Computed values

With HSE06 + spin-orbit coupling, we obtain for InGa₂As₃ [#9] an intrinsic Seebeck coefficient along the direction of highest electrical conductivity at 600 K of -563 μV K⁻¹, an intrinsic Seebeck coefficient along the direction of highest electrical conductivity at 900 K of -364 μV K⁻¹, an intrinsic Seebeck coefficient along the second most conductive axis at 600 K of -585 μV K⁻¹, an intrinsic Seebeck coefficient along the second most conductive axis at 900 K of -376 μV K⁻¹, an intrinsic Seebeck coefficient along the least conductive principal axis at 600 K of -581 μV K⁻¹ and an intrinsic Seebeck coefficient along the least conductive principal axis at 900 K of -375 μV K⁻¹.
Calculations on ScSnSe₃ [#36] with HSE06 + spin-orbit coupling yield a Seebeck coefficient S of the undoped material at 300 K of 2 μV K⁻¹, a Seebeck coefficient S of the undoped material at 600 K of 3 μV K⁻¹ and a Seebeck coefficient S of the undoped material at 900 K of 4 μV K⁻¹.
With r2SCAN + spin-orbit coupling, we obtain for CsCl-type RuSi [Pm-3m] (remark: The undoped crystal's own electrons and holes change the coefficient by 10 μV/K or more up to 10²⁰ per cm³ at 300 K, up to 10²¹ at 600 K and up to 10²¹ at 900 K, and the second set's often at heavier doping and lower temperature too. Those values, of which some even have their sign reversed, hang on the overlap, and on giving electrons and holes the same relaxation time. HSE06 gives these bands no gap) a Seebeck coefficient S of the undoped material at 300 K of -10 μV K⁻¹, a Seebeck coefficient S of the undoped material at 600 K of -11 μV K⁻¹ and a Seebeck coefficient S of the undoped material at 900 K of -9 μV K⁻¹.
Calculations on LaP5 [P21/m] with HSE06 + spin-orbit coupling yield a Seebeck coefficient S of the undoped material at 300 K of -5 μV K⁻¹, a Seebeck coefficient S of the undoped material at 600 K of -55 μV K⁻¹ and a Seebeck coefficient S of the undoped material at 900 K of -57 μV K⁻¹.
With r2SCAN + spin-orbit coupling, we obtain for NaTa3N5 [Cmcm] (remark: The undoped crystal's own electrons and holes change the coefficient by 10 μV/K or more up to 10²¹ per cm³ at 300 K, up to 10²¹ at 600 K and up to 10²¹ at 900 K, and the second set's often at heavier doping and lower temperature too. Those values hang on the overlap, and on giving electrons and holes the same relaxation time. r2SCAN can close a real gap. HSE06 gives these bands no gap) a Seebeck coefficient S of the undoped material at 300 K of 6 μV K⁻¹, a Seebeck coefficient S of the undoped material at 600 K of 9 μV K⁻¹ and a Seebeck coefficient S of the undoped material at 900 K of 9 μV K⁻¹.
With r2SCAN + spin-orbit coupling, we obtain for BaNiN₃ [#12] (remark: The undoped crystal's own electrons and holes change the coefficient by 10 μV/K or more up to 10¹⁹ per cm³ at 600 K and up to 10²⁰ at 900 K, and the second set's often at heavier doping and lower temperature too. Those values, of which some even have their sign reversed, hang on the gap, and on giving electrons and holes the same relaxation time. r2SCAN usually makes a gap too narrow. HSE06 gives these bands a gap of 1.66 eV; The holes are so heavy that they may hop rather than move in bands, which the calculation assumes) an intrinsic Seebeck coefficient along the direction of highest electrical conductivity at 300 K of 638 μV K⁻¹, an intrinsic Seebeck coefficient along the direction of highest electrical conductivity at 600 K of -437 μV K⁻¹, an intrinsic Seebeck coefficient along the direction of highest electrical conductivity at 900 K of -287 μV K⁻¹, an intrinsic Seebeck coefficient along the second most conductive axis at 300 K of -895 μV K⁻¹, an intrinsic Seebeck coefficient along the second most conductive axis at 600 K of 353 μV K⁻¹ and an intrinsic Seebeck coefficient along the second most conductive axis at 900 K of 257 μV K⁻¹.
With r2SCAN + spin-orbit coupling, we obtain for CrB-type strontium monogermanide (remark: The undoped crystal's own electrons and holes change the coefficient by 10 μV/K or more up to 10²¹ per cm³ at 300 K, up to 10²¹ at 600 K and up to 10²¹ at 900 K, and the second set's often at heavier doping and lower temperature too. Those values, of which some even have their sign reversed, hang on the overlap, and on giving electrons and holes the same relaxation time. r2SCAN can close a real gap) an undoped thermopower at 300 K with ∇T along c of -3 μV K⁻¹, an undoped thermopower at 600 K with ∇T along c of -11 μV K⁻¹ and an undoped thermopower at 900 K with ∇T along c of -23 μV K⁻¹.
With HSE06 + spin-orbit coupling, we obtain for thorium diselenide [#62] an a-axis Seebeck coefficient αa (undoped, T = 600 K) of -116 μV K⁻¹, an a-axis Seebeck coefficient αa (undoped, T = 900 K) of -47 μV K⁻¹, a thermoelectric power of the undoped crystal parallel to the b axis at 600 K of 136 μV K⁻¹, a thermoelectric power of the undoped crystal parallel to the b axis at 900 K of 95 μV K⁻¹, an undoped thermopower at 600 K with ∇T along c of -23 μV K⁻¹ and an undoped thermopower at 900 K with ∇T along c of -74 μV K⁻¹.
Calculations on K₂PdS₂ [#71] with r2SCAN + spin-orbit coupling (remark: The undoped crystal's own electrons and holes change the coefficient by 10 μV/K or more up to 10¹⁸ per cm³ at 900 K, and the second set's often at heavier doping and lower temperature too. Those values hang on the gap, and on giving electrons and holes the same relaxation time. r2SCAN usually makes a gap too narrow. HSE06 gives these bands a gap of 2.24 eV) yield an a-axis Seebeck coefficient αa (undoped, T = 900 K) of -236 μV K⁻¹, a thermoelectric power of the undoped crystal parallel to the b axis at 900 K of -662 μV K⁻¹ and an undoped thermopower at 900 K with ∇T along c of 428 μV K⁻¹.
Calculations on Ag₂HgSnSe₃S [#8] with r2SCAN + spin-orbit coupling (remark: The undoped crystal's own electrons and holes change the coefficient by 10 μV/K or more up to 10¹⁸ per cm³ at 300 K, up to 10¹⁹ at 600 K and up to 10²⁰ at 900 K, and the second set's often at heavier doping and lower temperature too. Those values, of which some even have their sign reversed, hang on the gap, and on giving electrons and holes the same relaxation time. r2SCAN usually makes a gap too narrow. HSE06 gives these bands a gap of 0.57 eV) yield an intrinsic Seebeck coefficient along the direction of highest electrical conductivity at 300 K of -173 μV K⁻¹, an intrinsic Seebeck coefficient along the direction of highest electrical conductivity at 600 K of -98 μV K⁻¹, an intrinsic Seebeck coefficient along the direction of highest electrical conductivity at 900 K of -74 μV K⁻¹, an intrinsic Seebeck coefficient along the second most conductive axis at 300 K of -177 μV K⁻¹, an intrinsic Seebeck coefficient along the second most conductive axis at 600 K of -84 μV K⁻¹ and an intrinsic Seebeck coefficient along the second most conductive axis at 900 K of -56 μV K⁻¹.
Calculations on cubic CsSnBr3 [Pm-3m] with HSE06 + spin-orbit coupling yield a Seebeck coefficient S of the undoped material at 300 K of 216 μV K⁻¹, a Seebeck coefficient S of the undoped material at 600 K of 161 μV K⁻¹ and a Seebeck coefficient S of the undoped material at 900 K of 124 μV K⁻¹.
Calculations on LaAlTe2 [Pm] with HSE06 + spin-orbit coupling yield an intrinsic Seebeck coefficient along the direction of highest electrical conductivity at 300 K of 688 μV K⁻¹, an intrinsic Seebeck coefficient along the direction of highest electrical conductivity at 600 K of 387 μV K⁻¹, an intrinsic Seebeck coefficient along the direction of highest electrical conductivity at 900 K of 275 μV K⁻¹, an intrinsic Seebeck coefficient along the second most conductive axis at 300 K of -134 μV K⁻¹, an intrinsic Seebeck coefficient along the second most conductive axis at 600 K of -164 μV K⁻¹ and an intrinsic Seebeck coefficient along the second most conductive axis at 900 K of -164 μV K⁻¹.
With HSE06 + spin-orbit coupling, we obtain for AgBiZrS₄ [#74] an a-axis Seebeck coefficient αa (undoped, T = 900 K) of -302 μV K⁻¹, a thermoelectric power of the undoped crystal parallel to the b axis at 900 K of -181 μV K⁻¹ and an undoped thermopower at 900 K with ∇T along c of 828 μV K⁻¹.
With r2SCAN + spin-orbit coupling, we obtain for HgTe [F-43m] (remark: The undoped crystal's own electrons and holes change the coefficient by 10 μV/K or more up to 10¹⁹ per cm³ at 300 K, up to 10¹⁹ at 600 K and up to 10²⁰ at 900 K, and the second set's often at heavier doping and lower temperature too. Those values, of which some even have their sign reversed, hang on the gap, and on giving electrons and holes the same relaxation time. r2SCAN can close a real gap. HSE06 gives these bands no gap) a Seebeck coefficient S of the undoped material at 300 K of -45 μV K⁻¹, a Seebeck coefficient S of the undoped material at 600 K of -41 μV K⁻¹ and a Seebeck coefficient S of the undoped material at 900 K of -38 μV K⁻¹.
Calculations on BaCdGe [#194] with HSE06 + spin-orbit coupling yield a Seebeck coefficient S of the undoped material at 300 K of -10 μV K⁻¹, a Seebeck coefficient S of the undoped material at 600 K of 1 μV K⁻¹ and a Seebeck coefficient S of the undoped material at 900 K of 7 μV K⁻¹.
Calculations on Bi₃AsS₆ [#36] with r2SCAN + spin-orbit coupling (remark: The undoped crystal's own electrons and holes change the coefficient by 10 μV/K or more up to 10¹⁸ per cm³ at 900 K, and the second set's often at heavier doping and lower temperature too. Those values hang on the gap, and on giving electrons and holes the same relaxation time. r2SCAN usually makes a gap too narrow. HSE06 gives these bands a gap of 1.38 eV) yield a Seebeck coefficient S of the undoped material at 600 K of 21 μV K⁻¹ and a Seebeck coefficient S of the undoped material at 900 K of 34 μV K⁻¹.